RPBE on rescaled r²SCAN geometries predicts that a suspended (111)-oriented film, 2.31 nm in thickness, of titanium monoaluminide (TiAl) (space group P4/mmm, #123) (10 atomic monolayers, 4-atom cell indexing) (remark: a lower magnetic state may have been missed; functionals differ widely on its moments) has a DOS at EF of 0.885 states/(eV atom).
PBEsol predicts that random substitution of tungsten by fluorine in wolfram (W) (space group Im-3m, #229) (c = 6.0/100 per lattice site) (remark: many defects may have changed form on relaxing) has a DOS at EF of 0.48 states/(eV atom).
PBEsol predicts that a suspended 2.11 nm diameter [100]-oriented nanowire of cobalt monoaluminide (CoAl) (space group Pm-3m, #221) (88 atoms/cell, cell formula Al44Co44) (remark: another spin state competes) has a DOS at EF of 0.552 states/(eV atom).
PBEsol gives random substitution of iridium by titanium in iridium (Ir) (space group Fm-3m, #225) (c = 5.8/100 per lattice site) a DOS at EF of 0.86 states/(eV atom).
LDA on PBEsol geometries gives random substitution of aluminum by magnesium in scandium trialuminide (Al3Sc) (space group Pm-3m, #221) (c = 2.9/100 per lattice site, or 4% relative to Al sites only) a DOS at EF of 0.32 states/(eV atom).
PBEsol predicts that randomly placed Ti atoms on Ni sites in NiSi (space group Pnma) (12.0 per 100 lattice sites, or 24% of the Ni sites) (remark: the lattice partly rebuilt itself on relaxing; a cell changed shape, which a film might not allow) has a DOS at EF of 0.46 states/(eV atom).
PBEsol gives random substitution of aluminum by argon in nickel monoaluminide (NiAl) (space group Pm-3m, #221) (c = 2.8/100 per lattice site, or 6% relative to Al sites only) (remark: many defects may have changed form on relaxing) a DOS at EF of 0.42 states/(eV atom).
PBEsol predicts that randomly placed Br atoms on Ru sites in Ru (space group P63/mmc) (3.1 per 100 lattice sites) has a DOS at EF of 0.82 states/(eV atom).
PBEsol predicts that randomly located nitrogen interstitial defects (N_i) in cobalt monosilicide (CoSi) (space group P213, #198) (3.1 for every 100 sites of the host lattice, starting from ferromagnetic order) has a DOS at EF of 0.23 states/(eV atom).
PBEsol on rescaled r²SCAN geometries gives a suspended 0.94 nm diameter [100]-oriented nanowire of platinum dialuminide (PtAl2) (space group Fm-3m, #225) (24 atoms/cell, cell formula Al16Pt8) a DOS at EF of 0.380 states/(eV atom).
RPBE on rescaled r²SCAN geometries predicts that a suspended (010)-oriented film, 4.71 nm in thickness, of zirconium disilicide (ZrSi2) (space group Cmcm, #63) (31 atomic layers, Si termination top and bottom, bulk-truncated d12(Si–Zr) = 2.14 Å) has a DOS at EF of 0.311 states/(eV atom).
LDA on PBEsol geometries predicts that random substitution of aluminum by zinc in copper dialuminide (CuAl2) (space group I4/mcm, #140) (c = 11.9/100 per lattice site, or 18% relative to Al sites only) has a DOS at EF of 0.37 states/(eV atom).